TaAg2Ga3 (P4mm) by HSE06 (remark: without LO-TO splitting) => top zone-centre optical mode 201 cm⁻¹